Simulation summary

We ran GGA-PBE on ordered NiGe0.625Si0.375 [Pm] and found that its density of states within about 0.4 eV of the Fermi level is 0.313 states/eV per atom.